{"compound": "P4/mmm NbIr(100) on C2/c Y2SiO5(11-1)", "method": "r²SCAN+rVV10", "remark": "this method failed a lab check: work of separation", "work of interfacial separation [J/m^2]": 1.86}
{"compound": "a-Al0.6Y0.4O1.5 on GaN", "method": "dielectric-dependent PBE0", "remark": "a learned potential made the glass", "computed E_g,ins [eV]": 6.634}
{"compound": "a-B0.8Si0.2O1.6 on ML MoS2", "method": "dielectric-dependent PBE0", "remark": "a learned potential made the glass; this method failed its lab check", "computed E_g,ins [eV]": 10.383}
{"compound": "interface between α-FeSi2 and AlGaAs2(110)", "method": "r²SCAN with HSE06 band edges", "remark": "this method failed a lab check: a barrier's change between two contacts on one III–V crystal; this method failed a lab check: a barrier's change between two nitrides or other such compounds on Si or Ge", "φ_Bn [eV]": 0.80, "φ_Bp [eV]": 0.94}
{"compound": "interface between LuSi and Si(110), with segregated F", "method": "r2SCAN", "interfacial energy σ [J/m^2]": -0.44}
{"compound": "P63/mmc RhTe(10-11)/C2/c LuNbO4(010) Schottky contact", "method": "r²SCAN+rVV10 with HSE06 band edges", "remark": "this method failed a lab check: a barrier's change between two metals on one substrate", "φ_Bn [eV]": 1.12, "φ_Bp [eV]": 4.09}
{"compound": "Pm-3m TiTc(110) on Cc Cu2GeS3(010)", "method": "r²SCAN+rVV10 with HSE06 band edges", "remark": "this method failed a lab check: a barrier's change between two metals on one substrate", "φ_Bn [eV]": 0.25, "φ_Bp [eV]": 0.98}
{"compound": "interface between Mo and AlN(10-10)", "method": "r2SCAN", "interfacial energy σ [J/m^2]": 2.83}
{"compound": "CdSe/Hg0.375Mg0.625Se on GaSb(001)", "method": "HSE06 + SOC", "CBO (Hg0.375Mg0.625Se − CdSe) [eV]": 0.157, "VBO (CdSe − Hg0.375Mg0.625Se) [eV]": 0.112, "computed E_g(CdSe) [eV]": 1.388, "computed E_g(Hg0.375Mg0.625Se) [eV]": 1.657}
{"compound": "P4/mmm NbIr(100)/I-42d ZnSiAs2(110) junction", "method": "r²SCAN+rVV10", "remark": "this method failed a lab check: work of separation", "work of interfacial separation [J/m^2]": 3.17}
{"compound": "P63mc BeO(10-10)/P42/mnm IrO2(101) junction", "method": "r²SCAN+rVV10", "remark": "an idealized interface; this method failed its lab check", "inverse interfacial capacitance density including ionic relaxation [m²/F]": 0.3, "relaxed-ion equivalent oxide thickness change ΔEOT [Å]": 0.1}
{"compound": "a-Ca0.5Si0.5O0.91N0.39 on GaN", "method": "dielectric-dependent PBE0", "remark": "a learned potential made the glass", "computed E_g,ins [eV]": 5.388}